First-principles data

Formula; Symmetry; Case; Method; Sodium-23 electric quadrupole coupling constant eQV_zz/h [MHz]; Atomic spin population (Voronoi partitioning) [electrons]
β-Ga2O3; C2/m; point defect Na_Ga, charge -1, spin 1/2, on the Ga site with 6 O at a mean 2.00 Å, about C1 symmetry, nucleus: Na with 6 O at 2.11 to 2.28 Å, part of the defect, 2.28 Å from the atom with the most spin; PBEsol on HSE06 geometries; 2.94; 0.001